DFT results

| Crystal | Space group | Theory | Result |
|---|---|---|---|
| Ce₅Si₄ | P4₁2₁2 | r2SCAN | Si–Si nearest-neighbor distance 2.44 angstrom; NN Ce–Si separation 2.98 angstrom |
| AlRh₄Fe₂Mg | P4/mmm | r2SCAN | resistivity–mean free path product along the worst axis 30.4 ×10⁻¹⁶ Ω m²; transport spin polarisation 98 % |
| Ca2YWO6 | P21/c | r²SCAN+U | B_0 150 GPa |
| Zn₂Pt₉Cr | P4/mmm | r2SCAN | ΔE_f -0.37 eV/atom |
| Pu₂NiRbSe₄ | Cmcm | r²SCAN+rVV10 | net magnetic moment μ 0.00 μB/atom |
| AlAg₃Se₃ | P2₁/c | r²SCAN+rVV10 | electron effective mass m* 0.30 mₑ |
| PuScNa₂O₆ | R3̄ | r2SCAN | energy separation to the next valence band of the same spin 0.00 eV |
| ZrY₂K₂S₆ | C2/m | r²SCAN+rVV10 | n-type DOS effective mass 1.2 mₑ; N_c at 300 K 3.3e+19 cm^-3; energy separation to the next conduction band 0.29 eV; effective mass of holes 0.85 mₑ; hole density-of-states effective mass 1.8 mₑ; N_v at 300 K 6.1e+19 cm^-3 |